According to HSE06, near-interfacial H_i defect in an a-Y$_2$O$_3$/a-SiO$_2$ stack (5.6 Å inward from interface 2 in amorphous Y$_2$O$_3$, bonded to 1 O + 1 Y at q = +1 and to 4 Y at q = -2) (remark: one site in one model; a metastable level; the H stays a proton, with its electrons on the stack's own atoms; its depth differs with its charge; this method missed its lab check) has a transition level above valence band of amorphous Y2O3 (0/-1) of 1.79 eV, a transition level below conduction band of amorphous Y2O3 (0/-1) of 3.36 eV, a transition level above valence band of amorphous SiO2 (0/-1) of 3.46 eV and a transition level below conduction band of amorphous SiO2 (0/-1) of 4.01 eV.